First-principles data

With PBEsol, harmonic, we obtain for intermetallic LiRuGa2 [No. 225] (element: Ru) a root-mean-square displacement of Ru along one axis at 298 K by PBEsol of 0.100 Å.